| Compound | Symmetry | Case | experiment | Functional | Remark | Result |
|---|---|---|---|---|---|---|
| Lu4TaNb3O16 | P2 | - | - | r2SCAN+rVV10 | - | volume 11.7 Å³ per atom |
| SrLaV2O6 | P1 | - | - | r2SCAN+U | - | formation energy -3.12 eV per atom |
| hexagonal PS4Tl3 | P6_3, no. 173 | - | PS4Tl3 (Pnma): band gap = 2.0 eV (from S K emission and absorption edges, error 0.2 eV, X-ray emission and absorption) | HSE06 | - | calculated band gap 2.84 eV |
| PrAu2Si2 | I4/mmm | - | - | PBE | 4f moments left out | magnetic moment 0.00 μB per atom |
| D023-Ga3Zr | I4/mmm, no. 139 | - | - | PBE | - | bulk modulus 96 GPa |
| Mo3Se4 | R-3 | no spin | - | r²SCAN | - | bulk modulus 33 GPa |
| rhombohedral BaMg2Mo3O12 | R-3c, no. 167 | gap: HSE06, wavelength: 325, thickness: 500 | - | r2SCAN+U with independent particles and HSE06's gap, where absorption reaches 1 per μm | - | photon energy at which absorption reaches 1 per μm 5.76 eV |
| tetragonal BePRb | P4/nmm, no. 129 | - | - | r2SCAN+rVV10 | - | bulk modulus 26 GPa |